Calculated properties

harmonic transition-state theory on r²SCAN+rVV10//rev-vdW-DF2 gives Ru(acac)(CO)₂* dissociation on Ru(101̄5) (forming Ru(CO)₂* + acac*) (acac: acetylacetonate) (remark: the same calculation in rev-vdW-DF2 missed its lab check on barriers; the barrier may be far too high, as the path may not begin at the reactant's lowest pose; DFT didn't follow the whole path) a log10 of the forward rate constant in s⁻¹ (200 °C) of 3.7, a log10 of the forward rate constant in s⁻¹ (300 °C) of 5.4, a log10 of the forward rate constant in s⁻¹ (400 °C) of 6.6 and a log10 of the backward rate constant in s⁻¹ (300 °C, per site at unit coverages) of 1.0.
harmonic transition-state theory on optB88-vdW//rev-vdW-DF2 gives the reaction MoO(acac)2(OH)* → MoO2(acac)2* + H* on Mo(110) (acac: acetylacetonate) (remark: the same calculation in rev-vdW-DF2 missed its lab check on barriers; the program warned about an electronic state) a log10 of the forward rate constant in s⁻¹ (200 °C) of 2.1, a log10 of the forward rate constant in s⁻¹ (300 °C) of 4.1 and a log10 of the forward rate constant in s⁻¹ (400 °C) of 5.5.
harmonic transition-state theory on rev-vdW-DF2 gives Si₂* → 2 Si* on Al/Ir-terminated IrAl(110) (remark: this method missed its lab check on barriers; the saddle is mainly another motion than the bond's breaking) a log10 of the forward rate constant in s⁻¹ (200 °C) of 12.0, a log10 of the forward rate constant in s⁻¹ (300 °C) of 12.1, a log10 of the forward rate constant in s⁻¹ (400 °C) of 12.2 and a log10 of the backward rate constant in s⁻¹ (300 °C, per site at unit coverages) of 5.5.
harmonic transition-state theory on rev-vdW-DF2 gives the splitting of an AlO adsorbate into aluminum and oxygen adatoms on the RuAl(100) face terminated by its aluminum layer (remark: this method missed its lab check on barriers) a log10 of the forward rate constant in s⁻¹ (200 °C) of 0.0, a log10 of the forward rate constant in s⁻¹ (300 °C) of 2.2, a log10 of the forward rate constant in s⁻¹ (400 °C) of 3.8 and a log10 of the backward rate constant in s⁻¹ (300 °C, per site at unit coverages) of 9.4.
harmonic transition-state theory on RPBE//rev-vdW-DF2 predicts that the reaction RhCp(CO)2* → Rh(CO)2* + (Cp)* on Rh(111) precovered with 3.8 NH per nm² (periodic surface cell of 1.57 square nanometres) (remark: DFT didn't follow the whole path; may be too fast, as any rise to the separated fragments isn't counted) has a log10 of the forward rate constant in s⁻¹ (200 °C) of 3.0, a log10 of the forward rate constant in s⁻¹ (300 °C) of 4.7, a log10 of the forward rate constant in s⁻¹ (400 °C) of 5.9 and a log10 of the reaction probability per collision from the gas (300 °C, if the layer doesn't block it) of -5.7.
harmonic transition-state theory on optB88-vdW//rev-vdW-DF2 gives the bond-breaking step CCHCHCHCHC* → CCHCHCHCC* + H* on oxygen-precovered iridium (111), 5.8 O nm⁻² (periodic surface cell of 1.03 square nanometres) (remark: the same calculation in rev-vdW-DF2 missed its lab check on clean surfaces' barriers; the barrier may be too high, as the path starts above the reactants' lowest state) a log10 of the forward rate constant in s⁻¹ (200 °C) of -5.8, a log10 of the forward rate constant in s⁻¹ (300 °C) of -2.5, a log10 of the forward rate constant in s⁻¹ (400 °C) of -0.2 and a log10 of the backward rate constant in s⁻¹ (300 °C, per site at unit coverages) of 1.2.
harmonic transition-state theory on optB88-vdW//rev-vdW-DF2 predicts that the reaction Rh(C2H4)(Cp)* → Rh(C2H4)* + (Cp)* on Al/Rh-terminated RhAl(110) (remark: the same calculation in rev-vdW-DF2 missed its lab check on barriers) has a log10 of the forward rate constant in s⁻¹ (200 °C) of 10.9, a log10 of the forward rate constant in s⁻¹ (300 °C) of 11.4, a log10 of the forward rate constant in s⁻¹ (400 °C) of 11.8 and a log10 of the backward rate constant in s⁻¹ (300 °C, per site at unit coverages) of 10.3.
harmonic transition-state theory on RPBE//rev-vdW-DF2 gives the surface reaction cyclo[CH(SiI₂)CHCHCHCH](ads) → cyclo[CH(SiI)CHCHCHCH](ads) + I(ads) on NiSi(111) with mixed Ni/Si termination a log10 of the forward rate constant in s⁻¹ (200 °C) of 13.0, a log10 of the forward rate constant in s⁻¹ (300 °C) of 13.1, a log10 of the forward rate constant in s⁻¹ (400 °C) of 13.1 and a log10 of the backward rate constant in s⁻¹ (300 °C, per site at unit coverages) of 8.8.
harmonic transition-state theory on RPBE//rev-vdW-DF2 gives the reaction N2* → 2 N* on Si-terminated C49-TiSi2(021) (axes a < c < b) (remark: the reactant is unbound in this method, so this means little) a log10 of the forward rate constant in s⁻¹ (200 °C) of 12.0, a log10 of the forward rate constant in s⁻¹ (300 °C) of 12.2 and a log10 of the forward rate constant in s⁻¹ (400 °C) of 12.4.